Calculated properties

Y₂O₃ (amorphous), reaction Y-O + NH3 → Y-NH2 + H-O of one molecule with one Y-O bond, one typical reaction site, bond length 2.44 Å, first shell of the attacked Y: 6 O, of the leaving O: 4 Y at 100°, 106° and 142° to the bond | PBE0-D3(BJ) on r²SCAN+rVV10 geometries (remark: a learned potential made the glass) | calculated gap of the cell at Γ (before the molecule comes) 5.95 eV | calculated gap of the cell at Γ (with the molecule beside it, before it reacts) 6.12 eV
InGaZnO₄ (amorphous), reaction In-O + HF → In-F + H-O of one molecule with one In-O bond, at one representative 2.13 Å In–O bond, attacked In coordinated by 6 O, leaving O by 1 Ga and 2 In at 98° and 136° to that bond | PBE0-D3(BJ) on r²SCAN+rVV10 geometries (remark: a learned potential made the glass; the molecule falls apart with no barrier; the attacked bond doesn't fully break) | calculated gap of the cell at Γ (in the product) 3.33 eV